Calculations on Sr3Co(CN)3 (P63/m) with r2SCAN meta-GGA yield a calculated band gap of 1.24 eV.